NbWCN [P3m1]
functional: MACE-MPA-0 (machine-learned potential)
cell volume per atom: 10.7 Å^3/atom